Formula, Space group, Theory, "κph,a (300 K, r2SCAN BTE) [W m-1 K-1]", "Lattice thermal conductivity along the b axis at 300 K (BTE, r2SCAN) [W m-1 K-1]", c-axis κ_lat at 300 K from first-principles Boltzmann transport (r²SCAN) [W m-1 K-1], "Λ50 at 300 K (phonon BTE, r2SCAN) [nm]", "Directionally averaged lattice thermal conductivity κl at 300 K for a monoisotopic composition (Peierls–Boltzmann equation, r2SCAN) [W m-1 K-1]", "τ_4ph⁻¹/τ_tot⁻¹ for heat-carrying modes (r2SCAN-BTE, T = 300 K) [%]"
AgZn2GaSe4, "I-42m, tetragonal", r²SCAN, 3.14, 3.14, 3.05, 71.0, 3.15, 21.0